Calculated properties

| compound | case | functional | total magnetic moment per atom [μ_B/atom] |
|---|---|---|---|
| Fe₃Ga | (101̄0) surface slab, about 13 Å thick, with Ni for the outermost Fe | DFT-HSE06 | 1.9 |